Formula & Space group & Functional & Volume [Å3/atom] \\
\hline
ordered Rb$_{0.5}$K$_{1.5}$SnI$_{6}$ & P1 & PBEsol+D3(BJ) & 37.1 \\